DFT results

Within r2SCAN+rVV10 with HSE06 band edges, P63mc CdS(10-10) on Pnma SnSe(100) is found to have a VBO (CdS relative to SnSe) of -1.29 eV and a CBO (CdS relative to SnSe) of -0.0805 eV.